Simulation summary

formula & case & functional & remark & result \\
\hline
gas-phase reaction WO2Cl → WO2 + Cl & - & PBE0-D3(BJ) & - & molar reaction enthalpy at 298 K 474.3 kJ/mol; ΔS at 298 K and 1 bar 110 J/(mol K) \\
orthorhombic Hf0.5Zr0.5O2 between W(001) electrodes & model's 2 O atoms bonded to three Hf and one W in the orthorhombic Hf0.5Zr0.5O2 in a stack & PBEsol on r2SCAN geometries & atoms' shifts narrowly missed their lab check; one small model of the interface; the shift's zero is unsure by a few tenths of an eV & mean initial-state O 1s binding-energy shift (relative to the mean line 3 to 5.5 Å from the metal in the orthorhombic Hf0.5Zr0.5O2) 0.48 eV; lowest initial-state O 1s binding-energy shift (relative to the mean line 3 to 5.5 Å from the metal in the orthorhombic Hf0.5Zr0.5O2) 0.48 eV; highest initial-state O 1s binding-energy shift (relative to the mean line 3 to 5.5 Å from the metal in the orthorhombic Hf0.5Zr0.5O2) 0.48 eV \\
V_O near the Al2O3/GaN(0001) interface & GaN(000-1)/a-Al2O3, N face, interface 2, 1.7 Å into a-Al2O3, site coordinated by 3 Al & TASK & one site in one model; shallow levels aren't counted; the defect moves or rebonds away from this site; a lower structure may be missing & stable charge state at the VBM of GaN 2 e; equilibrium charge state with E_F at the conduction band edge of GaN 0.00 e \\
cyclo[CH2CH2CH2CH2CH2CH2CHCH] adsorbed on Pt(111) & - & r2SCAN+rVV10//rev-vdW-DF2 & the same calculation in rev-vdW-DF2 missed its lab check & E_ad (negative = bound) -2.17 eV; formation energy relative to CH4(g) and H2(g) 5.56 eV \\